Computed values

compound & symmetry & system & functional & calculated bandgap [eV] \\
\hline
trigonal CdPb2I6 & P-31m & under 1.5 GPa & HSE06+D3 & 2.87 \\